Simulation summary

crystal, space group, functional, ΔHf [eV/atom]
rhombohedral ordered Ga0.2Al0.8Sb0.6As0.4, R3m, DFT (r2SCAN), -0.34
tetragonal RbAgZnO2, I4mm, DFT (LDA), -0.85